ThMn₃Al₂ in Cmmm by r2SCAN meta-GGA => density 6.92 g/cm³, energy above competing phases -13 meV/atom, cohesive energy 4.10 eV/atom, states at Fermi level 0.76 per eV per atom
NbMoS₄ in P-6m2 by rev-vdW-DF2 => density 4.72 g/cm³, energy above competing phases 19 meV/atom, states at Fermi level 0.45 per eV per atom